Calculated properties

According to HSE06, Pt on Si's site near the interface of pseudomorphic Si0.75Ge0.25 on Si(001) (2.1 Å into the Si0.75Ge0.25 from interface 1, at a site bonded to 4 Si) (remark: one site in one model) has an integrated spin density in charge state +1 of 1 μB, a nearest-neighbor distance of the Pt atom, to Si, charge state +1 of 2.348 Å, a partial charge of the platinum atom from intrinsic atomic orbitals, charge state +1 of 0.26 e and a maximum on-site spin moment from Hirshfeld partitioning, on Pt, charge state +1 of 0.20 μB.
At the HSE06 level, Sc adatom on a freestanding 2H-MoTe2 monolayer (remark: the same atoms are lower as another defect; such sites, shapes and spins missed their lab check) shows a N_↑ − N_↓ (q = +2) of 1 μB, a nearest-neighbour Sc–Te distance in charge state +2 of 2.80 Å, a h_Sc above the outer atomic plane (q = +2) of 1.83 Å, a net atomic charge of Sc from Bader analysis, charge state +2 of 1.39 e, a N_↑ − N_↓ (q = +1) of 2 μB and a nearest-neighbour Sc–Te distance in charge state +1 of 2.81 Å.
At the HSE06 level, O_i point defect near the interface of a-Al2O3 on a-In3GaZn2O8 (2.9 Å into the amorphous Al2O3 from interface 2, bonded to 2 Al + 1 In at charge +2, bonded to 2 Al + 1 Zn at charge -2) (remark: one site in one model; the defect moves or rebonds away from this site; its depth differs with its charge) shows an integrated spin density in charge state +2 of 0.00 μB, a nearest-neighbor distance of the O atom, to Al, charge state +2 of 1.740 Å and a partial charge of the oxygen atom from intrinsic atomic orbitals, charge state +2 of -0.88 e.
According to HSE06, a regular O atom (as a self-trapping site) near the interface of amorphous HfO2 on amorphous SiO2 (0.6 Å into the amorphous HfO2 from interface 2, at a site bonded to 1 Hf + 1 Si) (remark: one site in one model) has an integrated spin density in charge state +1 of 1 μB and a maximum on-site spin moment from Hirshfeld partitioning, on O, charge state +1 of 0.73 μB.
According to HSE06, O_i point defect near the interface of a-SiO2 on a-InGaZnO4 (1.8 Å into the amorphous SiO2 from interface 1, bonded to 2 Si at charge +2, bonded to 2 Si at charge -2) (remark: one site in one model; the defect moves or rebonds away from this site) has an integrated spin density in charge state +1 of 1 μB, a nearest-neighbor distance of the O atom, to Si, charge state +1 of 1.609 Å, a partial charge of the oxygen atom from intrinsic atomic orbitals, charge state +1 of -0.91 e and a maximum on-site spin moment from Hirshfeld partitioning, on O, charge state +1 of 0.69 μB.
According to HSE06, an O vacancy with 2 N in place of 2 O beside it near the interface of amorphous Al2O3 on bixbyite In2O3(001) (0.0 Å into the bixbyite In2O3 from interface 1) (remark: one site in one model; involves a charge at which two N have bonded as N2 or its anion) has an integrated spin density in charge state +5 of 1 μB and a maximum on-site spin moment from Hirshfeld partitioning, on In, charge state +5 of 0.42 μB.
According to HSE06, the S-decorated O vacancy close to the interface of HfO2 on Si(001) (0.3 Å into the amorphous HfO2 from interface 1, the upper (001) face of Si against HfO2) (remark: one site in one model) has an integrated spin density in charge state +1 of 1 μB, a nearest-neighbor distance of the S atom, to Si, charge state +1 of 2.135 Å, a partial charge of the sulfur atom from intrinsic atomic orbitals, charge state +1 of -0.39 e and a maximum on-site spin moment from Hirshfeld partitioning, on Si, charge state +1 of 0.51 μB.
At the HSE06 level, an As dangling bond (backed by one As, one Ga and one In) with Se in place of the As near the interface of Al2O3 on As-terminated In0.5Ga0.5As(001) (0.9 Å into the In0.5Ga0.5As from interface 1, the upper As-terminated (001) face of In0.5Ga0.5As against Al2O3) (remark: one site in one model) shows an integrated spin density in charge state -2 of 0.00 μB, a nearest-neighbor distance of the Se atom, to Ga, charge state -2 of 2.407 Å and a partial charge of the selenium atom from intrinsic atomic orbitals, charge state -2 of -0.34 e.
At the HSE06 level, H_i point defect near the interface of a-HfO2 on a-Al2O3 (1.0 Å into the amorphous Al2O3 from interface 1, bonded to 1 O at charge +1, bonded to 1 Al + 1 Hf at charge -1) (remark: one site in one model) shows an integrated spin density in charge state +1 of 0.00 μB, a nearest-neighbor distance of the H atom, to O, charge state +1 of 0.984 Å and a partial charge of the hydrogen atom from intrinsic atomic orbitals, charge state +1 of 0.38 e.
At the HSE06 level, V_N near the Al0.5Ga0.5N/GaN(0001) interface, with the Al0.5Ga0.5N pseudomorphic (4.2 Å into the GaN from interface 1, the Ga face, (0001), of GaN against Al0.5Ga0.5N, at a site bonded to 4 Ga) (remark: one site in one model) shows an integrated spin density in charge state -1 of 0.00 μB and a d_min(Ga–Ga) across the vacancy, q = -1 of 2.67 Å.
According to HSE06, interstitial O near the interface of HfSiO4 on Si(001) (0.8 Å into the amorphous HfSiO4 from interface 2, the lower (001) face of Si against HfSiO4, bonded to 2 Hf at charge 0, bonded to 1 Hf + 1 Si at charge -2) (remark: one site in one model; the defect moves or rebonds away from this site) has an integrated spin density in charge state 0 of 0.00 μB, a nearest-neighbor distance of the O atom, to Hf, charge state 0 of 1.946 Å and a partial charge of the oxygen atom from intrinsic atomic orbitals, charge state 0 of -0.78 e.
At the RPBE-D3(0) on r2SCAN+rVV10 geometries level, one NO molecule on a suspended 1H-MoS2 monolayer with a MoS₆ vacancy (one Mo plus its six S neighbours) (dissociated and chemisorbed) (remark: one such state, which may not be the lowest) shows a net spin moment of 1 μB.